Calculated properties

* step CH<sub>3</sub>CH(CH<sub>3</sub>)OH* → CH<sub>3</sub>CH(CH<sub>3</sub>)O* + H* on p-cymene-precovered Ru(0001) (0.6 p-cymene/nm²), 1.59 nm² cell, cymene: p-cymene: optB88-vdW//rev-vdW-DF2 (remark: the same calculation in rev-vdW-DF2 missed its lab check on clean surfaces' barriers; the clean surface's cell may differ in width) energy of the transition state less that on the clean surface, both relative to the gas -0.02 eV
* clean Ir(100) surface after uptake of 3.4 S atoms/nm², removal of one surface atom as Ir(g), 1.18 nm² supercell: rev-vdW-DF2//r2SCAN+rVV10 (remark: not checked against measurements; an upper bound) removal energy (at the easiest site found, with any ligands taken from the surface) 8.37 eV
* 2H-MoS2 (space group P63/mmc), N on S's site next to Ta on Mo's site, 2H polytype, at the measured lattice, charge 0: r2SCAN (remark: such values missed their lab check, which had only other elements) initial-state Mo 3d binding-energy shift from the perfect crystal (mean over 2 atoms 2.4 Å from the defect's centre) -0.08 eV, initial-state S 2p binding-energy shift from the perfect crystal (one atom 2.4 Å from the defect's centre) -0.50 eV, initial-state S 2p binding-energy shift from the perfect crystal (mean over 2 atoms 2.7 Å from the defect's centre) -0.31 eV, initial-state S 2p binding-energy shift from the perfect crystal (mean over 2 atoms 3.2 Å from the defect's centre) -0.34 eV, initial-state Mo 3d binding-energy shift from the perfect crystal (mean over 2 atoms 3.4 Å from the defect's centre) -0.14 eV, initial-state S 2p binding-energy shift from the perfect crystal (mean over 2 atoms 3.4 Å from the defect's centre) -0.15 eV
* amorphous In-Zn oxide (In:Zn = 1:1), nearest metal to an H on metal at an O vacancy holding two H (charge 0): HSE06 on r2SCAN geometries (remark: such values missed their lab check; a learned potential made the glass; some sites aren't minima in HSE06; some sites include a lasting rearrangement of the glass) size of the quadrupole coupling C_Q of ⁶⁷Zn (mean over 5 sites where that is Zn) 21.7 MHz, size of the quadrupole coupling C_Q of ⁶⁷Zn (lowest of 5 sites where that is Zn) 10.1 MHz, size of the quadrupole coupling C_Q of ⁶⁷Zn (highest of 5 sites where that is Zn) 33.6 MHz, scatter (1σ) of the size of the quadrupole coupling C_Q of ⁶⁷Zn (over 5 sites where that is Zn) 8.5 MHz